Calculated properties

| Compound | Symmetry | System | Theory | Remark | Result |
|---|---|---|---|---|---|
| trigonal Ga1 In1 N1 Sb1 | P3m1 | (11-20) surface plane, 7.7 Å thin film | DFT (PBEsol) | - | average distance from each atom to its closest neighbor 2.133 Å; slab thickness between the outermost nuclei 7.319 Å; shortest nearest-neighbor distance 1.853 Å |
| ordered In0.5Ga0.5N | - | (11-20) thin film, ≈8-Å-thick layer with the outermost In substituted by Al, indices in the ordered crystal's lattice basis | DFT-LDA | - | average distance from each atom to its closest neighbor 1.898 Å; thickness between the outermost atoms 6.655 Å; substituent–host NN distance in the slab 1.788 Å |
| trigonal Al1 In2 P3 | P-3m1 | (10-10) surface plane, 6.6 Å thin film | DFT (PBE) | - | average distance from each atom to its closest neighbor 2.555 Å; slab thickness between the outermost nuclei 6.902 Å; shortest nearest-neighbor distance 2.412 Å |
| orthorhombic C1 N1 Ti4 | Cmmm | (100) surface plane, 14.1 Å thin film | DFT (PBE) | - | average distance from each atom to its closest neighbor 2.081 Å; slab thickness between the outermost nuclei 13.11 Å; shortest nearest-neighbor distance 2.025 Å |
| rhombohedral Ag3 Au1 | R-3m | (11-20) surface plane, 4.4 Å thin film | DFT (PBE) | - | average distance from each atom to its closest neighbor 2.861 Å; slab thickness between the outermost nuclei 2.851 Å; shortest nearest-neighbor distance 2.826 Å |
| tetragonal WSi2 | I4/mmm | (110) surface, 6.8 Å film | DFT-LDA | - | average distance from each atom to its closest neighbor 2.513 Å; slab thickness between the outermost nuclei 4.603 Å; shortest nearest-neighbor distance 2.483 Å |
| cubic Ag3 Ta1 | Pm-3m | (111) surface plane, 4.8 Å thin film | DFT (PBE) | - | average distance from each atom to its closest neighbor 2.709 Å; slab thickness between the outermost nuclei 3.039 Å; shortest nearest-neighbor distance 2.709 Å |
| Mo2N | R-3m | (10-11) surface, 12.3 Å film | DFT (PBEsol) | - | average distance from each atom to its closest neighbor 2.095 Å; slab thickness between the outermost nuclei 10.55 Å; shortest nearest-neighbor distance 2.040 Å |
| gallium antimonide | - | (110) thin film, approximately 9 Å thick, with N on the outermost Sb sites | DFT (PBE) | - | average distance from each atom to its closest neighbor 2.215 Å; thickness between the outermost atoms 5.037 Å; substituent–host NN distance in the slab 1.915 Å |
| fcc palladium | - | (001) surface plane, 9.7 Å thin film | DFT (PBEsol) | - | average distance from each atom to its closest neighbor 2.719 Å; slab thickness between the outermost nuclei 7.667 Å; shortest nearest-neighbor distance 2.716 Å |
| TiSnSe2Te2 | Pm | sheet, 1 layer | r2SCAN+D3(BJ) | - | average distance from each atom to its closest neighbor 2.666 Å; thickness between the outermost atoms 3.422 Å; unit-cell parameter a 3.742 Å; b 6.839 Å |
| orthorhombic B2 In1 Mn2 | Cmmm | (100) surface plane, 7.2 Å thin film | DFT (PBEsol) | doubtful | average distance from each atom to its closest neighbor 2.042 Å; slab thickness between the outermost nuclei 6.110 Å; shortest nearest-neighbor distance 1.724 Å |
| trigonal C1 N2 Zr3 | P-3m1 | (10-10) surface plane, 8.5 Å thin film | DFT (PBE) | - | average distance from each atom to its closest neighbor 2.156 Å; slab thickness between the outermost nuclei 7.161 Å; shortest nearest-neighbor distance 2.039 Å |
| cubic lanthanum hexaboride | Pm-3m | (111) surface plane, 7.2 Å thin film | DFT (PBEsol) | - | average distance from each atom to its closest neighbor 1.827 Å; slab thickness between the outermost nuclei 5.525 Å; shortest nearest-neighbor distance 1.619 Å |
| rock salt nickel oxide | - | (110) surface plane, 8.7 Å thin film | DFT (PBEsol) | doubtful | average distance from each atom to its closest neighbor 1.990 Å; slab thickness between the outermost nuclei 7.171 Å; shortest nearest-neighbor distance 1.902 Å |
| monoclinic Ge1 S1 Se7 Sn3 | Pm | two-dimensional structure, 2 ML | PBE+D3(BJ) | - | average distance from each atom to its closest neighbor 2.630 Å; thickness between the outermost atoms 9.356 Å; mean interlayer d-spacing 5.984 Å |
| FeN | - | (110) film, about 9 Å thick, with Ni for the outermost Fe | DFT (PBE) | - | average distance from each atom to its closest neighbor 1.789 Å; thickness between the outermost atoms 7.489 Å; substituent–host NN distance in the slab 1.781 Å |
| tetragonal Ge2 Ni1 Pd2 Ru1 | P-4m2 | (001) surface plane, 13.0 Å thin film | DFT (PBE) | - | average distance from each atom to its closest neighbor 2.497 Å; slab thickness between the outermost nuclei 10.81 Å; shortest nearest-neighbor distance 2.452 Å |
| hexagonal Mg2 Pt1 Si1 | P63/mmc | (10-10) surface plane, 3.7 Å thin film | DFT (PBEsol) | - | average distance from each atom to its closest neighbor 2.391 Å; slab thickness between the outermost nuclei 2.731 Å; shortest nearest-neighbor distance 2.175 Å |
| orthorhombic calcium iodide | Pnnm | (001) surface plane, 4.5 Å thin film | DFT (r2SCAN) | - | average distance from each atom to its closest neighbor 3.036 Å; slab thickness between the outermost nuclei 3.110 Å; shortest nearest-neighbor distance 3.036 Å |
| cubic Co2 Fe1 Si1 | Fm-3m | (110) surface plane, 7.9 Å thin film | DFT (PBE) | - | average distance from each atom to its closest neighbor 2.385 Å; slab thickness between the outermost nuclei 6.041 Å; shortest nearest-neighbor distance 2.338 Å |
| Co1 Cu1 Ni1 | - | (100) thin film, ~12 Å thick ({0001} of the parent hexagonal lattice), outermost Co replaced by Ru | DFT (PBEsol) | - | average distance from each atom to its closest neighbor 2.427 Å; thickness between the outermost atoms 10.42 Å; substituent–host NN distance in the slab 2.475 Å |
| titanium carbide | - | (001) thin film, approximately 13 Å thick, with Zr on the outermost Ti sites | DFT (PBEsol) | - | average distance from each atom to its closest neighbor 2.135 Å; thickness between the outermost atoms 11.03 Å; substituent–host NN distance in the slab 2.150 Å |
| CuPt-ordered GaAs0.5Sb0.5 | R3m | (11-20) surface plane, 6.3 Å thin film | DFT (PBEsol) | - | average distance from each atom to its closest neighbor 2.499 Å; slab thickness between the outermost nuclei 4.881 Å; shortest nearest-neighbor distance 2.430 Å |